## otherwise H-covered Ge(001)-2×1, reaction AsH2C(CH3)3(g) → AsHC(CH3)3* + H* (dissociative adsorption) at the two atoms of one dimer (bare Ge and bare Ge), 2.56 nm² cell
HSE06-D3(BJ)//r2SCAN+rVV10 results
remark: not checked against measurements
energy of adsorption before reaction, with negative values for bound states: -1.41 eV
energy of reaction, from isolated reactants to product: -2.23 eV